First-principles data

| Crystal | System | Theory | Remark | Energy difference from the polar Pca2_1 film, E − E_film(Pca2_1) [meV per formula unit] |
|---|---|---|---|---|
| Ga-doped polar orthorhombic Hf0.5Zr0.5O2 (Pca2₁) with Ga on 12.5% of cation sites and charge-compensating vacancies on 3.12% of O sites | clamped to the polar phase's (111) plane at +2% biaxial strain, in its own lowest orientation, one quasi-random Hf14Zr14Ga4O62 cell | r²SCAN+rVV10 | not checked against measurements; the polar phase is strongly distorted; the best-oriented polar phase is strongly distorted | -1.6 |
| tetragonal (P42/nmc) Hf0.5Zr0.5O2 doped with 12.5 at.% Ti (cation basis) | clamped to the polar phase's (001) plane at +2% biaxial strain, in its own lowest orientation, one quasi-random Hf14Zr14Ti4O64 cell | PBEsol | the same calculation in r2SCAN+rVV10 missed its lab check; the tetragonal cell is distorted, and is tetragonal only on average | 1.0 |